First-principles data

Compound	Space group	System	Functional	Remark	Result
Cu<sub>2</sub>ZrP<sub>2</sub>	No. 164	uniaxial [0001] strain of +4.5%, laterally clamped	MS-PBEl	-	average DOS within approximately ±0.2 eV of the Fermi level 0.154 states/eV per atom; E<sub>strain</sub> 17.94 meV atom⁻¹; uniaxial normal stress (compression negative) 9.407 GPa
MgTe<sub>2</sub>	No. 58	-	SCAN0	-	computed bandgap energy 2.31 eV
HfZr3Au2	P4mm	-	GGA-PBEsol	without LO-TO splitting	highest Γ-point phonon frequency 208 cm^-1
CsMg<sub>4</sub>As<sub>3</sub>	No. 123	-	PET-OMAD-S (machine-learned potential)	-	lowest zone-centre optic mode frequency (negative when imaginary) 41.83 cm^-1; average lattice thermal conductivity at 300 K 1.816 W/m·K; in-plane (⊥ c) lattice thermal conductivity at 300 K 2.467 W/m·K; c-axis κ<sub>lat</sub> at 300 K 0.516 W/m·K; isotopically pure lattice thermal conductivity κ<sub>pure</sub> at 300 K, averaged over x, y and z 1.863 W/m·K